Calculated properties

At the r2SCAN-D4//ωB97X-D3(BJ) level, the formation of Al(CH₃)₂ and CHF₃ from AlH(CH₃)₂ and CF₃ via gas-phase abstraction (remark: the same calculation in ωB97M-V missed its lab check on activation energies) shows an activation enthalpy at 298 K (from separated reactants, doublet path) of -10.6 kJ/mol.